Computed values

With PBEsol on HSE06 geometries, we obtain for a complex of lithium substituting for aluminum and sulfur substituting for nitrogen (LiAl–SN) in wurtzite AlN (charge +1, spin 1, about Cs symmetry, nucleus: S with 3 Al at 2.22 to 2.25 Å and 1 Li at 2.27 Å, part of the defect, 3.03 Å from the atom with the most spin) (remark: the isotropic part lacks core polarization) a ³³S Fermi contact hyperfine coupling of 29.2 MHz and an anisotropic ³³S hyperfine parameter b (A∥ = a + 2b) of 6.38 MHz.

Calculations on a complex of magnesium substituting for hafnium and sulfur substituting for oxygen (MgHf–SO) in monoclinic HfO2 (charge -1, spin 1/2, on the O site with 3 Hf at a mean 2.08 Å, about C1 symmetry, nucleus: S with 1 O at 2.31 Å, 1 Mg at 2.36 Å and 3 Hf at 2.47 to 2.88 Å, part of the defect and with the most spin) with r2SCAN on HSE06 geometries (remark: this charge is never the stable one; the isotropic part lacks core polarization) yield a ³³S Fermi contact hyperfine coupling of 81.2 MHz and an anisotropic ³³S hyperfine parameter b (A∥ = a + 2b) of 48.6 MHz.

With DD-PBE0 on HSE06 geometries, we obtain for a complex of carbon substituting for boron and sulfur substituting for nitrogen (CB–SN) in BN (No. 216) (charge +1, spin 1/2, about C3v symmetry, nucleus: S with 3 B at 1.77 Å and 1 C at 1.99 Å, part of the defect, 1.99 Å from the atom with the most spin) (remark: the isotropic part lacks core polarization) a ³³S Fermi contact hyperfine coupling of 156 MHz and an anisotropic ³³S hyperfine parameter b (A∥ = a + 2b) of 16.4 MHz.